DFT results

Q: What does r2SCAN+rVV10 give for trigonal MgGeIn₂O₅ in P3m1?
A: The E_f is -1.7 eV per atom.